Mg2Pb (space group Fm-3m), (110) surface, 9.8 Å film
functional: r2SCAN
ionisation energy: 3.7 eV

rock salt scandium(III) nitride (space group #225), (0 0 1) facet, t_film = 6.8 Å
functional: HSE03
ionisation energy: 3.9 eV

wurtzite indium monoantimonide, (10-10) facet, t_film = 4.0 Å
functional: PBE
ionisation energy: 4.8 eV
observed: InSb (F-43m): ionisation energy = 4.8 eV (photoemission threshold)

Al4GeO8 (space group C2/m), (001) surface, 15.1 Å film
functional: PBEsol
ionisation energy: 6.7 eV

monoclinic KO3Cl, (0 1 0) facet, t_film = 5.6 Å
functional: BLYP
ionisation energy: 6.8 eV

AgCuCl2 (space group P3m1), (11-20) surface, 5.9 Å film
functional: PBEsol
ionisation energy: 5.6 eV

ordered In0.6Al0.4As0.8Sb0.2 (space group #8), (0 1 0) facet, t_film = 4.3 Å
functional: PBE
ionisation energy: 5.3 eV

ScAlO3 (scandium orthoaluminate) (space group #161), (11-20) facet, t_film = 10.1 Å
functional: PBE
ionisation energy: 6.5 eV

Bi3SbSe2Te4 (space group #8), isolated sheet, 2 ML
functional: LDA
remark: doubtful
ionisation energy: 5.8 eV

SrAl2Si2 (space group #164), (11-20) facet, t_film = 8.4 Å
functional: PBEsol
ionisation energy: 3.7 eV

GeSb2Se2Te2 (space group #160), isolated sheet, 1L nanosheet
functional: HSE06
remark: doubtful
ionisation energy: 5.9 eV

Hg2SeTe (space group P3m1), (11-20) surface, 6.6 Å film
functional: PBE+D3(BJ)
ionisation energy: 5.2 eV

MgZnO2 (space group Cm), (010) surface, 4.9 Å film
functional: HSE06@PBE
ionisation energy: 7.0 eV

MgSn2O3 (space group #67), isolated sheet, 1L nanosheet
functional: r2SCAN+D3(BJ)
ionisation energy: 5.1 eV

ordered Ba0.5Ca0.5ZrO3 (space group #44), (1 0 0) facet, t_film = 8.8 Å
functional: PBEsol
ionisation energy: 5.9 eV

In2Ga3PAs4 (space group R3m), (11-20) surface, 6.1 Å film
functional: HSE06+D3(BJ)
ionisation energy: 5.4 eV